Simulation summary

crystal  theory  Sb-Br bond length to the leaving ligand in the reactant [Å]  Σ(Wiberg-Mayer bond orders) to the leaving ligand  relaxed stretching force constant of the bond being broken [N/m]  q_Bader(leaving ligand) in the reactant [e]  electronic dissociation energy to unrelaxed fragments [kJ/mol]
gas-phase reaction SbBr → Sb + Br  PBE0-D3(BJ)  2.485  1.09  193  -0.46  278